DFT results

Formula & Space group & Case & Functional & Result \\
\hline
B2 TiRu & Pm$\bar{3}$m & Pb$_{Ru}$, 1 out of 16 & LDA & density of states N(E) averaged over approximately E$_{F}$ ± 0.4 eV 0.471 states/eV per atom \\
BaInAuGe$_{2}$ & I4mm & - & r²SCAN & density of states N(E) averaged over approximately E$_{F}$ ± 0.4 eV 0.349 states/eV per atom \\
Mg$_{3}$Ru$_{2}$Ga$_{3}$ & P$\bar{6}$2m & - & HISS & density of states N(E) averaged over approximately E$_{F}$ ± 0.4 eV 0.357 states/eV per atom \\
Ti$_{2}$ZnGa & P4/mmm & Pb$_{Ga}$, 1 out of 8 & HSE & density of states N(E) averaged over approximately E$_{F}$ ± 0.4 eV 0.610 states/eV per atom \\
Pd4Zn2SnGe & P4/mmm & neutral Pd vacancy, 32-atom cell & HSE & density of states N(E) averaged over approximately E$_{F}$ ± 0.4 eV 0.310 states/eV per atom \\
TaW$_{3}$S$_{7}$Te & P1 & neutral Vac$_{S}$ (site 5 of 7), 24-atom supercell & r2SCAN+D3(BJ) & density of states N(E) averaged over approximately E$_{F}$ ± 0.4 eV 0.259 states/eV per atom \\
W$_{2}$V$_{4}$O$_{11}$N & Cm & - & HSE & density of states N(E) averaged over approximately E$_{F}$ ± 0.4 eV 0.005 states/eV per atom; maximum spin magnetic moment on a single atom 1.607 μ_B \\
MgScNi$_{4}$ & F$\bar{4}$3m & neutral Mg$_{Ni}$, 24-atom supercell & revTPSS & density of states N(E) averaged over approximately E$_{F}$ ± 0.4 eV 0.745 states/eV per atom \\